Calculated properties

Task: estimate the DFT-r2SCAN result for a Ga atom (bonded to 4 O at 1.85 to 1.88 Å) in a-InGaZnO4 at a low density of 5.24 g/cm³ (non-defective cell, melt-quench realization 8) (remark: such values missed their lab check; a learned potential made the glass).
Answer: quadrupole interaction constant C_Q of the ⁷¹Ga nucleus -6.8 MHz and EFG asymmetry parameter η 0.14

Task: estimate the HSE06-D3(BJ)//r2SCAN+rVV10 result for Mo(CO)6 adsorbed on a full inhibitor layer of butyl(dimethylamino)dimethylsilane (bound by SiMe2(nBu)(NMe2) + H* → SiC6H15* + C2H7N; 2.1 per nm²), less one molecule per cell, on amorphous SiO2 surface with an OH density of 4.1 nm⁻² (cell footprint 1.45 nm²) (remark: not checked against measurements; one patch of a glass that a learned potential made; the slab has a lower form).
Answer: ΔE_ads for the molecularly adsorbed state (negative = stable) -0.64 eV

Q: What does DFT-r2SCAN give for an O atom (bonded to 3 In; to 3 In and 1 Zn without the defect; 1.83 Å from the defect) at an O vacancy (charge +2; the missing O was bonded to 3 In; nearest metals In at 2.1 Å, In at 2.2 Å, In at 2.3 Å, In at 3.2 Å and In at 3.3 Å) in amorphous In-Ga-Zn-O (In:Ga:Zn = 3:1:1) (remark: such values missed their lab check; a learned potential made the glass; the sign means little, as η is near 1)?
A: The ¹⁷O quadrupolar coupling constant C_Q is -4.07 MHz and the EFG asymmetry parameter η is 0.98.

Q: What does PBE0-D3(BJ) give for the gas-phase reaction ScCl3(py) → ScCl3 + pyridine (py: pyridine) (remark: not checked against measurements)?
A: The ΔH_diss(298 K) of the bond is 165.3 kJ/mol and the entropy of reaction at 298 K and 1 bar is 141 J/(mol K).

Q: What does DD-PBE0 on r2SCAN+rVV10 geometries give for anatase TiO2:Be,H (1 Be replacing Ti, 2 interstitial H, 8-formula-unit cell) (relaxed to zero stress, lowest-energy configuration sampled, SG P1) (remark: not checked against measurements)?
A: The calculated band gap Eg is 3.88 eV.

Task: estimate the RPBE on rescaled r2SCAN geometries result for a suspended (110)-oriented film, 1.78 nm in thickness, of Mo in Im-3m (slab of 8 atomic layers, ordered N adlayer (7.1 atoms/nm²) on the top surface) (remark: not checked against measurements).
Answer: nitrogen adsorption energy ΔE_ads per adatom (referenced to ½ N2, negative if favorable, without zero-point correction) -1.23 eV

Task: estimate the r2SCAN+rVV10 result for the reaction HfCp2Me2 → Hf(C5H5)2Me* + Me* (HfCp2Me2 = bis(cyclopentadienyl)dimethylhafnium) at a full inhibitor layer of ethanol (bound by EtOH → C2H5O* + ½ H2; 6.7 per nm²) on clean tungsten (110) surface (cell footprint 1.48 nm²) (remark: its electronic state is in doubt; the inhibitors move aside, over an unknown barrier).
Answer: q_Bader of the reacting W atom at the transition state 0.43 e, q_Bader of the reacting Hf atom at the transition state 1.90 e and q_Bader of the reacting C atom at the transition state -0.37 e

Q: What does ωB97M-V//ωB97X-D3(BJ) give for the gas-phase dissociative ionization e⁻ + SiMe3(NEtMe) → SiMe3⁺ + NEtMe + 2 e⁻ (remark: not checked against measurements)?
A: The minimum energy thermochemically required for the reaction at 0 K is 10.15 eV.

Task: estimate the LAK on r2SCAN geometries result for an O atom (bonded to 3 In and 1 Zn; 3.35 Å from the defect) (the lower in coupling of 2 such) at interstitial H (charge -1; as a hydroxyl; nearest metals Zn at 2.4 Å, Zn at 2.4 Å, Zn at 2.5 Å, In at 2.8 Å and In at 2.9 Å) in amorphous In-Ga-Zn-O (In:Ga:Zn = 3:1:2) (remark: such values missed their lab check; a learned potential made the glass; metals trap two of the electrons, and in HSE06 such forms are almost never as stable as charge +1).
Answer: ¹⁷O quadrupolar coupling constant C_Q -2.66 MHz

Q: What does r2SCAN+rVV10 give for Cu5/Ag(111) (minimum-energy piled-up or vertical arrangement)?
A: The shortest Cu-Cu distance in the cluster is 2.30 Å, the shortest adsorbate–Ag(surface) distance is 2.55 Å, the total Bader charge of the cluster is 0.16 e, the ms of the cluster (Hirshfeld, net) is 0.0 μ_B and the adhesion energy relative to the free cluster frozen in its supported geometry (positive = bound) is 6.82 eV.

Task: estimate the r2SCAN+rVV10 result for an O vacancy near the interface of amorphous Al2O3 on β-Ga2O3(-201) (0.7 Å into the amorphous Al2O3 from interface 2, total charge 0, reaction: the O vacancy + H2 → 2 H on its cations) (remark: one path at one site in one model; not checked against measurements).
Answer: forward reaction barrier 0.24 eV, energy of the transition state relative to the final state 1.76 eV and energy change of the reaction (products minus reactants) -1.52 eV

Q: What does r2SCAN on HSE06 geometries give for a nitrogen interstitial in alpha-Al2O3 (charge +1, spin 1, about C1 symmetry, nucleus: O with 1 N at 1.26 Å and 2 Al at 1.86 to 2.16 Å, 1.26 Å from the atom with the most spin) (remark: a lower, rearranged state exists; the ground state is unsure; in a test radical the isotropic part was over 25% off the all-electron value)?
A: The ¹⁷O isotropic hyperfine coupling constant is -37.8 MHz and the anisotropic part b of the ¹⁷O hyperfine interaction (A∥ = a_iso + 2b) is 26.0 MHz.

Q: What does DFT-r2SCAN give for an O vacancy decorated with 2 Cl near the interface of amorphous SiO2 on amorphous InGaZnO4 (model no. 2) (d_int = 1.2 Å (in a-InGaZnO4, from interface #1)) (remark: one site in one model; includes a wider rearrangement of the stack; not checked against measurements)?
A: The Eb relative to 2 free Cl atoms (positive if bound), at fixed charge q = +1 is 4.57 eV and the Eb relative to 2 free Cl atoms (positive if bound), at fixed charge q = 0 is 6.04 eV.

Q: What does DFT (LDA) give for Ruddlesden-Popper Sr2TiO4 with 1 La_Sr + 1 Al_Ti in a supercell of 4 formula units (lowest arrangement found, stress-free, space group Pmm2, the ideal Ruddlesden-Popper cell's axes a ≤ b) (remark: not checked against measurements)?
A: The a is 3.803 Å, the lattice parameter b is 3.803 Å, the c-axis lattice constant is 12.375 Å, the V_cell/Z is 89.47 Å3, the ⟨B–X–B⟩ angle (B = octahedral cation, X = bridging anion) is 177.0 degrees and the largest cell-angle deviation Δθ_max from 90° is 0.1 degrees.

Task: estimate the r2SCAN-D4//ωB97X-D3(BJ) result for the gas-phase ligand exchange MoH2Cp2 + AlH3 → MoH3Cp + AlH2Cp (remark: not checked against measurements; the saddle lies below the separated products).
Answer: enthalpy of activation at 298 K (triplet pathway, from separated reactants) 53.4 kJ/mol

Task: estimate the PBE0-D3(BJ)//ωB97X-D3(BJ) result for gaseous SeO (name: selenium monoxide) (remark: this method's mean absolute error is over its lab check's limit).
Answer: adiabatic electron affinity 1.40 eV